- SnSi₄C₅ [R3m]: PET-MAD-S 1.6+D3(BJ) (machine-learned potential) volume per atom 11.4 Å³/atom